With RPBE//r²SCAN+rVV10, we obtain for the reaction SiH2(g) → SiH2* (addition to dangling bonds; the Si atom bridges the two sites) at the two atoms of one dimer (bare Ge and bare Ge) on otherwise H-covered Si(001) with a (2×1) reconstruction (2.36 nm² supercell) (remark: not checked against measurements; a structure isn't fully relaxed; other bonds change too; the product isn't quite the equation's) a reaction energy from separated reactants to product of -1.84 eV.

With rev-vdW-DF2, we obtain for splitting of CCHCH(O)CCC* into co-products CCCCHO* and CHC* on the (110) face of molybdenum (remark: not checked against measurements) a reaction energy with each species adsorbed separately of -1.00 eV.

With r²SCAN+rVV10//rev-vdW-DF2, we obtain for H atom transfer from adsorbed CH$_2$NH to the Al-terminated Al$_3$Ti(110) surface, leaving CH$_2$N* (remark: not checked against measurements) a reaction energy with each species adsorbed separately of -0.45 eV.

Calculations on the reaction RuO(PhEt)* → RuO* + PhEt* on Ru(10-15) (PhEt: ethylbenzene) with RPBE//rev-vdW-DF2 (remark: this method puts whole depositions too far uphill) yield a reaction energy with each species adsorbed separately of -0.41 eV.

Calculations on H atom transfer from adsorbed CNH to the Si-terminated CoSi$_2$(111) surface, leaving CN* with RPBE//rev-vdW-DF2 (remark: not checked against measurements) yield a reaction energy with each species adsorbed separately of 0.18 eV.

With RPBE//rev-vdW-DF2, we obtain for the reaction Al(CH3)2(Cp)* → Al(CH3)2* + (Cp)* on Al/Ni-terminated NiAl(110) (remark: this method puts whole depositions too far uphill) a reaction energy with each species adsorbed separately of -0.37 eV.

With rev-vdW-DF2, we obtain for the fragmentation of adsorbed CH$_3$NC(CH$_2$)N into CH$_2$CN and CH$_3$N adspecies on Al-terminated RuAl(100) (remark: not checked against measurements) a reaction energy with each species adsorbed separately of 0.88 eV.

Calculations on the dissociation of adsorbed Mo(NH$_3$)Cl$_2$ into adsorbed Mo(NH$_3$)Cl and Cl on Mo/N-terminated β-Mo$_2$N(001) with RPBE//rev-vdW-DF2 (remark: this method puts whole depositions too far uphill) yield a reaction energy with each species adsorbed separately of 0.47 eV.

Calculations on the reaction CH2OH* → CH2* + OH* on Ir(111) with r²SCAN+rVV10//rev-vdW-DF2 (remark: not checked against measurements) yield a reaction energy with each species adsorbed separately of 0.06 eV.

With r²SCAN+rVV10, we obtain for the reaction [C5H7O2]* + HfCp2Cl2 → Cl* + [C5H7O2]Hf(C5H5)2Cl* (HfCp2Cl2 = dichlorobis(cyclopentadienyl)hafnium) at a full inhibitor layer of acetylacetone (enol) (bound by Hacac → C5H7O2* + ½ H2; 2.7 per nm²) on bare Cu(111) (1.48 nm² cell) (remark: not checked against measurements; a product has no bond to the surface, and might desorb) a ΔE$_{rxn}$ (separated reactants → adsorbed products) of -1.41 eV.

With r²SCAN+rVV10//rev-vdW-DF2, we obtain for the Al$_3$Ta(110) surface reaction AlH(N(CH$_3$)$_2$) → AlH + N(CH$_3$)$_2$ (Al termination, all species adsorbed) (remark: this method puts whole depositions too far uphill) a reaction energy with each species adsorbed separately of 0.68 eV.

Calculations on the reaction Ru(EtCp)2 → C14H17Ru* + H* (by C-H scission, on the surface's metal atoms; Ru(EtCp)2 = bis(ethylcyclopentadienyl)ruthenium) at a full inhibitor layer of N,N-dimethylaniline (bound by PhNMe2 → C8H10N* + ½ H2; 2.2 per nm²) on bare TiN(100) (1.78 nm² cell) with rev-vdW-DF2//r²SCAN+rVV10 (remark: not checked against measurements) yield a ΔE$_{rxn}$ (separated reactants → adsorbed products) of 1.90 eV.

With RPBE//rev-vdW-DF2, we obtain for the reaction TaCpN(CO)* → TaCpN* + CO* on N-terminated ε-TaN(10-11) (remark: this method puts whole depositions too far uphill) a reaction energy with each species adsorbed separately of 0.26 eV.

Calculations on CH$_2$NH$_2$(ads) → CH$_2$(ads) + NH$_2$(ads) on mixed-terminated (Co/Si) CoSi(100) with rev-vdW-DF2 (remark: not checked against measurements) yield a reaction energy with each species adsorbed separately of -0.32 eV.

With HSE06-D3(BJ)//r²SCAN+rVV10, we obtain for the reaction O-H* + MoCl5 → O-MoCl4* + HCl at a full inhibitor layer of butylphosphonic acid (bound by BuPO3H2 + OH* → PC4H10O3* + H2O; 3.3 per nm²) on OH-terminated amorphous HfO$_2$ (6.7 OH nm⁻²) (surface cell area 1.19 nm²) (remark: not checked against measurements; one patch of a glass that a learned potential made) a ΔE$_{rxn}$ (separated reactants → adsorbed products) of -0.64 eV.

With rev-vdW-DF2, we obtain for the decomposition of CH$_2$OH* into HCHO* and H* over Si/Ti-terminated TiSi$_2$(131) in the C54 phase (lattice constants ordered a < b < c) (remark: not checked against measurements) a reaction energy with each species adsorbed separately of -0.66 eV.

Calculations on the reaction SiFI* → SiF* + I* on Si-terminated IrSi(011) (axes b < a < c) with optB88-vdW//rev-vdW-DF2 (remark: not checked against measurements) yield a reaction energy with each species adsorbed separately of 0.11 eV.

With r²SCAN+rVV10//rev-vdW-DF2, we obtain for the reaction SiCl* → Cl* + Si* on Mo/Si-terminated tetragonal MoSi2(110) (remark: not checked against measurements) a reaction energy with each species adsorbed separately of -0.35 eV.

With rev-vdW-DF2, we obtain for the elementary step hfac* + CH$_3$CH$_2$OH* → H(hfac)* + CH$_3$CH$_2$O* over Rh(111) (Hhfac: hexafluoroacetylacetone (enol), hfac: hexafluoroacetylacetonate) (remark: not checked against measurements) a reaction energy with each species adsorbed separately of -0.17 eV.

With r²SCAN+rVV10//rev-vdW-DF2, we obtain for the reaction CH3CH(CH)NC(CH3)NCH(CH2)CH3* → CH3CH(CH)NC(CH3)NCH(CH)CH3* + H* on Co(0001) (remark: not checked against measurements; its magnetic state may differ from rev-vdW-DF2's) a reaction energy with each species adsorbed separately of -0.40 eV.

With rev-vdW-DF2, we obtain for SiCl$_2$OC(CH$_3$)(CHC(CH$_3$)(O))(a) → SiClOC(CH$_3$)(CHC(CH$_3$)(O))(a) + Cl(a) on NiSi (111) with Ni/Si termination (remark: not checked against measurements; the surface itself rearranges) a reaction energy with each species adsorbed separately of -0.17 eV.

Calculations on the reaction Ru(C6H6)(chd·H)* + H2 → RuH(C6H6)(chd·H)* + H* (with that H on an atom that held the fragment) on amorphous Si3N4 with 4.3 NH2 and 4.3 NH per nm², carrying the product of N-H* + Ru(C6H6)(chd) → N-Ru(C6H6)(chd·H)* (surface cell area 1.16 nm²) with rev-vdW-DF2//r²SCAN+rVV10 (remark: not checked against measurements; its edge-sharing tetrahedra may be unusually reactive; one patch of a glass that a learned potential made; the precursor's own reaction is doubtful; the slab has a lower form) yield a ΔE$_{rxn}$ (separated reactants → adsorbed products) of -0.38 eV.

Calculations on the reaction BH3(g) + H* → BH2* + H2(g) (exchange with a surface group; the two bonds swap partners) at a surface Si atom on H-covered Si(001)-2×1, strained by −3.0% in its plane (2.22 nm² cell) with rev-vdW-DF2//r²SCAN+rVV10 (remark: not checked against measurements; other bonds change too) yield an E$_{rxn}$ (separated products vs. separated reactants) of -0.23 eV.